Calculated properties

Within PBE0-D3(BJ)//ωB97X-D3(BJ), the gas-phase dissociation AsMe2(NCO) → AsMe2 + NCO (remark: not checked against measurements) is found to have a bond dissociation energy D_0 of 3.48 eV. the gas-phase dissociative electron attachment e⁻ + NbO2Br → NbO2⁻ + Br was studied in CCSD(T)//ωB97X-D3(BJ) (remark: not checked against measurements; some of this molecule's thresholds have a large triples correction), where its Eth (thermochemical, 0 K) equals 2.21 eV. Within HSE06 ΔSCF on r²SCAN geometries, an O atom (neighbours Ga at 1.91 Å (which has 5 O), Ga at 1.92 Å (5 O), Zn at 2.02 Å (5 O); 2.94 Å from the defect) at an O vacancy (charge 0; the missing O was bonded to 2 Ga and 2 Zn; nearest metals Ga at 1.5 Å, Ga at 1.7 Å, Zn at 2.5 Å, Zn at 2.6 Å and Ga at 3.3 Å) in amorphous Ga-Zn oxide (Ga:Zn = 5:1) (remark: not checked against measurements; a learned potential made the glass) is found to have an O 1s core-level binding energy shift relative to the O average in the defect-free film of -0.54 eV. Within r2SCAN, P on O's site in InGaZnO4 in P2/m (Ga and Zn ordered in rows, charge -1, on the O site with 1 Zn at 1.98 Å and 3 In at 2.15 to 2.17 Å, atom: Zn with 4 O at 2.00 to 2.10 Å and 1 P at 2.17 Å, 2.2 Å from the defect) is found to have a ground-state q_Bader(Zn) of 1.15 e and a Bader charge difference Δq of Zn (defective minus pristine crystal) of -0.18 e. atomic O adsorbed on α-cristobalite SiO2(101) with 4.9 single silanols per nm² (coverage 0.61 per nm²) was studied in HSE06-D3//r²SCAN+rVV10 (remark: the same calculation in r2SCAN+rVV10 missed its lab check; at best metastable, as a reacted form is lower in r2SCAN+rVV10; a bond of the surface opens), where its adsorption energy (negative if bound) equals -0.95 eV and its E_ads (vs. ½ O2) equals 1.76 eV. single Ir atom on freestanding monolayer 1H-WSe2 with one W and three adjacent Se atoms removed from the upper face (where the adatom comes to rest after approaching the upper face) was studied in r²SCAN+rVV10 (remark: this method missed its lab check), where its height relative to the layer mid-plane (negative below) equals -0.03 angstrom. an isolated pair of neutral Sn atoms (lowest electronic state found, spin-unrestricted) was studied in scalar-relativistic r²SCAN, where its ⟨S**2⟩ at r = 2.4 Å equals 2.01. Sr2TiO4 in the Ruddlesden-Popper structure with lanthanum on strontium sites and aluminum on titanium sites (1 La and 1 Al in 4 formula units) (lowest arrangement found, stress-free, space group Pmm2, the ideal Ruddlesden-Popper cell's axes a ≤ b, single domain at 0 K and fixed strain) was studied in r²SCAN+rVV10 with PBEsol's Born charges and ε∞ (remark: this method missed its lab check), where its lowest principal static k-value equals 19.6, its intermediate principal static dielectric constant equals 43.9 and its highest principal value of the static permittivity tensor equals 44.9.